First-principles data

formula, space group, system, theory, result, lab value
cubic Ag1 Ba1 Bi1 Sr1, F-43m, -, PBEsol, softest optical mode frequency at q = 0 (negative if unstable) 52.61 cm-1, -
IrCu, I41/amd, -, PBEsol, softest optical mode frequency at q = 0 (negative if unstable) 132.4 cm-1; ab-plane electron-phonon resistivity at 300 K 16.43 μΩ·cm; ρph(300 K) along c 22.05 μΩ·cm; total EPC strength λ 0.346; electron MFP at 300 K 5.304 nm, -
tetragonal Al1 N1, P4_2/mnm, -, PBEsol, softest optical mode frequency at q = 0 (negative if unstable) 142.6 cm-1; mean phonon thermal conductivity κph at a temperature of 300 K 216.1 W/(m·K); basal-plane (⊥ c) lattice thermal conductivity at T = 300 K 187.0 W/(m·K); c-axis lattice thermal conductivity at 300 K 274.3 W/(m·K); average lattice thermal conductivity of the isotopically pure crystal at 300 K 216.3 W/(m·K), "Al1 N1 (hexagonal, P63mc): thermal conductivity 285 W/(m K); Al1 N1 (wurtzite, P63mc): thermal conductivity 2.85 W/(cm K) (300 K, highest measured value)"
tetragonal Ga1 Mg2 Rh4 Si1, P4/mmm, -, MACE-MPA-0 (machine-learned potential), softest optical mode frequency at q = 0 (negative if unstable) 117.2 cm-1, -
trigonal ordered VS1.5Te0.5, P3m1, -, r2SCAN+rVV10, softest optical mode frequency at q = 0 (negative if unstable) 25.94 cm-1, -
TaIrCu2, I4/mmm, -, PBEsol, softest optical mode frequency at q = 0 (negative if unstable) 132.7 cm-1; ab-plane electron-phonon resistivity at 300 K 22.82 μΩ·cm; ρph(300 K) along c 55.50 μΩ·cm; total EPC strength λ 0.698; electron MFP at 300 K 5.485 nm, -
tetragonal Al7 Ba2 Ge1, P-4m2, -, PET-OMat-S (machine-learned potential), softest optical mode frequency at q = 0 (negative if unstable) 52.49 cm-1, -
BaSi2, P6/mmm, -2% biaxial strain in the (11-20) plane, PBEsol, softest optical mode frequency at q = 0 (negative if unstable) -50.46 cm-1, -